Q: What does HSE06 hybrid DFT give for a regular As-As bond with added 2 H near the interface of Al2O3 on As-terminated GaAs(001) (1.0 Å into the GaAs from interface 1, the upper As-terminated (001) face of GaAs against Al2O3) (remark: one site in one model; not checked against measurements)?
A: The binding energy (positive if bound) relative to 2 separate atoms of interstitial H 7.3 Å into the GaAs (Fermi level at the VBM of GaAs) is 1.32 eV, the binding energy (positive if bound) relative to 2 separate atoms of interstitial H 7.3 Å into the GaAs (Fermi level at mid-gap of GaAs) is 2.57 eV and the binding energy (positive if bound) relative to 2 separate atoms of interstitial H 7.3 Å into the GaAs (Fermi level at the CBM of GaAs) is 2.17 eV.